1. AuBaGe [P-6m2]: r²SCAN interband imaginary permittivity ε″ at 3 eV 3.2, interband imaginary permittivity ε″ at 5 eV 7.2
2. BaWTeO5F2 [P21/c]: r²SCAN mean atoms-in-molecules (AIM) charge on Ba 1.75 e, mean atoms-in-molecules (AIM) charge on W 3.11 e, mean atoms-in-molecules (AIM) charge on Te 2.50 e, mean atoms-in-molecules (AIM) charge on O -1.15 e, mean atoms-in-molecules (AIM) charge on F -0.79 e
3. InO12Pu3Tl2 [C2]: HSE calculated E_g^dir 2.11 eV
4. S3Y2 [C2/m]: HSE calculated E_g 2.5 eV [experiment: S3Y2 (monoclinic, P21/m): band gap = 2.58 eV]